Calculated properties

Task: estimate the RPBE + a Boltzmann size-effect model result for LaOs2Si2 [I4/mmm] (averaged over orientations, single crystal with fully diffuse surfaces) (remark: not checked against measurements; its bulk resistivity comes from a calculation that missed its lab check).
Answer: square-wire resistivity at 295 K (5 nm wide) 56.2 μΩ cm, square-wire resistivity at 295 K (10 nm wide) 38.6 μΩ cm, square-wire resistivity at 295 K (20 nm wide) 29.8 μΩ cm and square-wire resistivity at 295 K (50 nm wide) 24.9 μΩ cm

Task: estimate the rev-vdW-DF2 result for *RuO<sub>4</sub> → *RuO<sub>3</sub> + *O on Ru(0001) predosed with silicon to 11.8 atoms nm⁻² (1.02 nm² cell) (remark: this method missed its lab check on clean surfaces' barriers; it may split as it lands; the layer has a lower arrangement that the search missed; the barrier may be too high, as the path starts above the reactants' lowest state; the saddle has no imaginary mode on a rigid slab; the surface itself rearranges; the layer rearranges into a lower form than its reference).
Answer: activation barrier from the adsorbed reactant 0.39 eV

Task: estimate the PBE0-D3(BJ) on r²SCAN+rVV10 geometries result for one CH4 molecule in SiO<sub>2</sub> (amorphous, ordinary density, from bond switching) (remark: not checked against measurements; the glass is a bond-switching model).
Answer: solution energy at the lowest site (from the free gas, negative if bound, median over 5 cells) -0.31 eV

Task: estimate the HSE06 on r²SCAN geometries result for an O atom (bonded to 3 In and 1 Zn; to 3 In without the defect; 2.09 Å from the defect) at an O vacancy holding two H (charge 0; as two H on metals; the missing O was bonded to 3 In and 1 Zn; nearest metals In at 2.1 Å, In at 2.2 Å, Zn at 2.3 Å, In at 3.1 Å and In at 3.2 Å) in amorphous InGaZnO_x (In/Ga/Zn molar ratio 10/1/1) (remark: such values missed their lab check; a learned potential made the glass).
Answer: quadrupole coupling C_Q of ¹⁷O 2.29 MHz

Task: estimate the r²SCAN+rVV10 result for Si2Cl6 adsorbed on bare amorphous InGaZnO4 (coverage 0.86 per nm², reacted: split into Si2Cl5 (on O and Zn) and Cl (on Ga), 1 Si-Cl bond opened) (remark: not checked against measurements; one small patch, and a learned potential made the glass; other products may be lower).
Answer: reactive adsorption energy from the gas (negative if exothermic) -3.37 eV

Q: What does ωB97M-V/SMD//B3LYP-D4 give for the aqueous cleavage of the B-O bond of B(OH)2-OPO(OH)2 (a cluster model of borophosphosilicate glass) by acid hydrolysis with H3O⁺ (3 further explicit waters, etchant at 1 mol/L, associative path) (remark: this method missed its lab check; probably too high, as the hydronium must stay beside the bond)?
A: The Gibbs energy barrier at 25 °C (largest rise from the reactants or any minimum reached first) is 44.6 kJ/mol, the log10 of the Eyring rate per bond in s⁻¹ (25 °C, 1 mol/L of etchant) is 5.0 and the log10 of the second-order Eyring rate constant per bond in L mol⁻¹ s⁻¹ (25 °C, dilute limit) is 5.0.

Q: What does r²SCAN+rVV10 with HSE06 band edges give for the point defect Au<sub>i</sub> in α-SnO [P4/nmm] (in the growth that favours it most, with chemical potentials relative to the elements of -0.32 eV for Au) (remark: an unsure finite-size correction; a lower state may be missing; the defect may not keep this charge in a larger cell; not checked against measurements)?
A: The formation energy with Fermi level at valence band top (charge +2) is 2.68 eV.

Task: estimate the HSE06 hybrid DFT result for the V<sub>In</sub>-V<sub>O</sub> associate in bixbyite In<sub>2</sub>O<sub>3</sub> [Ia-3] (charge 0, spin 1/2, on the In site with 6 O at a mean 2.19 Å, about C1 symmetry) (remark: this charge is never the stable one).
Answer: net spin on all the In atoms -0.02 electrons and net spin on all the O atoms 1.02 electrons

Q: What does LAK on r²SCAN geometries give for an O atom (bonded to 2 In and 1 Ga; 3.49 Å from the defect) at interstitial H (charge -1; as H on metal; nearest metals In at 1.9 Å, In at 2.0 Å, In at 2.4 Å, Ga at 2.7 Å and Ga at 3.2 Å) in indium gallium oxide (amorphous, 2 In per 1 Ga) (remark: such values missed their lab check; a learned potential made the glass; usually not the lowest form at this charge)?
A: The quadrupole coupling C_Q of ¹⁷O is 5.76 MHz.

Q: What does HSE06 hybrid DFT give for Si on Al's site next to interstitial H in α-Al2O3 [R-3c] (in its lowest form at each charge) (remark: the supercell may bias an open shell's anisotropy; not checked against measurements)?
A: The transition level above the valence band top at a hydrostatic volume change of -1.5% (0/-1) is 6.567 eV, the transition level above the valence band top at a hydrostatic volume change of +1.5% (0/-1) is 6.394 eV, the transition level above the valence band top at -2% biaxial strain in the (001) plane (0/-1) is 6.360 eV, the transition level above the valence band top at +2% biaxial strain in the (001) plane (0/-1) is 6.338 eV, the transition level above the valence band top at -1% strain under uniaxial stress along [100] in the most favourable orientation (0/-1) is 6.521 eV and the transition level above the valence band top at +1% strain under uniaxial stress along [100] in the most favourable orientation (0/-1) is 6.560 eV.

Q: What does LAK on r²SCAN geometries give for an O atom (bonded to 3 Ga; 3.11 Å from the defect) at an O vacancy holding one H (charge +1; as H on metal; the missing O was bonded to 3 Ga; nearest metals Ga at 1.7 Å, Ga at 2.0 Å, Ga at 2.0 Å, Ga at 2.9 Å and Ga at 3.1 Å) in glassy Ga<sub>2</sub>O<sub>3</sub> (remark: such values missed their lab check; a learned potential made the glass)?
A: The quadrupole coupling C_Q of ¹⁷O is 5.56 MHz.

Task: estimate the r²SCAN-D4//PBE0-D3(BJ) result for the gas-phase reaction SeH(NHMe) → SeH2 + HN=CH2 (remark: not checked against measurements).
Answer: reaction enthalpy at 298 K 31.6 kJ/mol